Calculated properties

r2SCAN run on H_i in a-In-Al-Zn-O (In:Al:Zn = 3:1:2), q = -1, hydroxyl, d(O–Zn) = 2.12, 2.27 Å, d(O–In) = 2.25 Å, d(H···O) = 2.39 Å to the next O (remark: a learned potential made the glass; this method's wavenumbers just missed their lab check) finished: harmonic vibrational frequency of the O-H stretch = 3721 cm-1, length of the O–H bond = 0.968 angstrom, Bader atomic charge of H = 0.57 e